Computed values

r²SCAN+D3(BJ) run on ordered GaSe0.375S0.625 in No. 8 (remark: doubtful: it includes the strain energy of another functional's geometry) finished: formation energy = -0.76 eV per atom
PET-OMAD-S (machine-learned potential) run on Ba2P in No. 227 finished: formation energy = -0.81 eV per atom
SOGGA run on AlFeMnW in No. 216 (remark: doubtful: it includes the strain energy of another functional's geometry) finished: formation energy = -0.28 eV per atom
PBEsol run on HgZn3Se2Te2 in R3m finished: formation energy = -0.39 eV per atom
r²SCAN-L run on Ba2CaB2Se5S in P1 (remark: doubtful: it includes the strain energy of another functional's geometry) finished: formation energy = -1.35 eV per atom
r²SCAN+D3(BJ) run on In2Ga2SSe3 in Pm, sheet, 1 layer finished: formation energy = -0.63 eV per atom
LDA run on ordered AgGaTe0.5Se1.5 in No. 1 (remark: doubtful: it includes the strain energy of another functional's geometry) finished: formation energy = -0.21 eV per atom
r²SCAN+rVV10 run on NiMgP in No. 129 finished: formation energy = -0.64 eV per atom
PBEsol run on Zn4RuHf5 in No. 123 finished: formation energy = -0.32 eV per atom
LDA run on ordered Ba0.5Sr0.5CuSi in No. 164 (remark: doubtful: it includes the strain energy of another functional's geometry) finished: formation energy = -0.31 eV per atom
r²SCAN run on Cu2Ni7La3 in No. 12 finished: formation energy = -0.25 eV per atom
LDA run on Pb3SrO4 in No. 221 (remark: doubtful: it includes the strain energy of another functional's geometry) finished: formation energy = -1.64 eV per atom